Simulation summary

tetragonal LaFe<sub>2</sub>Zn<sub>2</sub>C [P4/mmm, tetragonal] by PET-OMat-S (machine-learned potential) (remark: doubtful: the cell is unstable against strain in DFT) → elastic tensor component C<sub>44</sub> 89.28 GPa, ν<sub>VRH</sub> 0.218, aggregate compressional wave velocity V<sub>P</sub> 5.363 km s⁻¹, aggregate shear-wave velocity V<sub>S</sub> 3.220 km s⁻¹, θ<sub>D</sub> from the mean sound velocity 433.8 K
marcasite-type RhN<sub>2</sub> by GGA-PBEsol → volume per atom 9.0 A^3/atom